DFT results

the study of a defect in HSE06 (with r2SCAN's lattice and size correction) run on Y2MoO6 in No. 15, Ag interstitial finished: HSE06 donor charge transition level below the conduction band minimum = 0.96 eV, HSE06 depth of the defect's deepest level from the nearer band edge = 0.96 eV
a hydrogen-like model (on r2SCAN's band mass) run on MgCd7O8 in P3m1, Sb on Mg's site (remark: a hydrogen-like estimate) finished: HSE06 donor charge transition level below the conduction band minimum = 0.02 eV
the study of a defect in HSE06 (with r2SCAN's lattice and size correction) run on Ga27As26N in P1, W on Ga's site finished: HSE06 donor charge transition level below the conduction band minimum = 0.44 eV, HSE06 defect acceptor level above the VBM = 0.99 eV, HSE06 depth of the defect's deepest level from the nearer band edge = 0.44 eV
the study of a defect in HSE06 (with r2SCAN's lattice and size correction) run on CuHg2AlS4 in I-4, interstitial Ni finished: HSE06 donor charge transition level below the conduction band minimum = 0.11 eV, HSE06 depth of the defect's deepest level from the nearer band edge = 0.11 eV
the study of a defect in HSE06 (with r2SCAN's lattice and size correction) run on Ga3AlP4 in No. 215, substitutional Cl on the P site finished: HSE06 donor charge transition level below the conduction band minimum = 0.20 eV, HSE06 depth of the defect's deepest level from the nearer band edge = 0.66 eV
the study of a defect in HSE06 (with r2SCAN's lattice and size correction) run on Cd2SnSiP4 in No. 82, substitutional As on the Sn site finished: HSE06 donor charge transition level below the conduction band minimum = 0.66 eV, HSE06 defect acceptor level above the VBM = 1.62 eV, HSE06 depth of the defect's deepest level from the nearer band edge = 0.66 eV
the study of a defect in HSE06 (with r2SCAN+rVV10's lattice and size correction) run on C6O3N6 in P63/m, Sb on C's site finished: HSE06 donor charge transition level below the conduction band minimum = 1.58 eV, HSE06 defect acceptor level above the VBM = 3.10 eV, HSE06 depth of the defect's deepest level from the nearer band edge = 1.58 eV
the study of a defect in HSE06 (with r2SCAN's lattice and size correction) run on LaLuO3 in No. 62, O vacancy finished: HSE06 donor charge transition level below the conduction band minimum = 2.27 eV, HSE06 defect acceptor level above the VBM = 5.51 eV, HSE06 depth of the defect's deepest level from the nearer band edge = 3.14 eV
the study of a defect in HSE06 (with r2SCAN's lattice and size correction) run on InTa3O9 in No. 11, substitutional Hf on the In site finished: HSE06 donor charge transition level below the conduction band minimum = 0.06 eV, HSE06 depth of the defect's deepest level from the nearer band edge = 0.06 eV
the study of a defect in HSE06 (with r2SCAN+rVV10's lattice and size correction) run on SrIn2Te2Se2 in Cccm, Zr on Sr's site finished: HSE06 donor charge transition level below the conduction band minimum = 0.55 eV, HSE06 defect acceptor level above the VBM = 2.15 eV, HSE06 depth of the defect's deepest level from the nearer band edge = 0.86 eV
a hydrogen-like model (on r2SCAN+rVV10's band mass) run on Bi2Se3 in No. 166, substitutional Cl on the Se site (remark: a hydrogen-like estimate) finished: HSE06 donor charge transition level below the conduction band minimum = 0.00 eV, HSE06 depth of the defect's deepest level from the nearer band edge = 0.00 eV
a hydrogen-like model (on r2SCAN's band mass) run on BeCdSi2P4 in I-4, Ga on Cd's site (remark: a hydrogen-like estimate) finished: HSE06 donor charge transition level below the conduction band minimum = 0.04 eV, HSE06 depth of the defect's deepest level from the nearer band edge = 0.04 eV
the study of a defect in HSE06 (with r2SCAN+rVV10's lattice and size correction) run on HfSe2S in P21/m, interstitial Se finished: HSE06 donor charge transition level below the conduction band minimum = 0.90 eV
the study of a defect in HSE06 (with r2SCAN+rVV10's lattice and size correction) run on C6O2F4 in No. 14, substitutional Te on the C site finished: HSE06 donor charge transition level below the conduction band minimum = 1.54 eV, HSE06 depth of the defect's deepest level from the nearer band edge = 1.29 eV
the study of a defect in HSE06 (with r2SCAN+rVV10's lattice and size correction) run on SbAsSe3 in No. 62, substitutional Pb on the Sb site finished: HSE06 donor charge transition level below the conduction band minimum = 0.79 eV, HSE06 defect acceptor level above the VBM = 0.21 eV, HSE06 depth of the defect's deepest level from the nearer band edge = 0.21 eV
the study of a defect in HSE06 (with r2SCAN's lattice and size correction) run on CdGa4P4S in No. 160, substitutional Ru on the Cd site finished: HSE06 donor charge transition level below the conduction band minimum = 1.74 eV, HSE06 defect acceptor level above the VBM = 1.13 eV, HSE06 depth of the defect's deepest level from the nearer band edge = 1.13 eV